First-principles data

compound, case, functional, remark, IR band intensity per simulation cell (electric field along the surface normal) [km/mol]
α-cristobalite SiO2(101) surface with 4.9 single silanol groups per nm², "band of the Si-O stretch of OH bonded to Hf and Si (mixed with the torsion of OH bonded to Si; 2 modes per cell) at the reacting site before the step Hf-O-H* + Hf(NMe2)4 → Hf-O-Hf(NMe2)3* + HNMe2 (earlier: HfCl4 binds at O-H and loses Cl as HCl, then H2O replaces the grafted group's Cl with OH, releasing HCl (three times)), 1.6 nm² cell", r2SCAN+rVV10, not checked against measurements, 44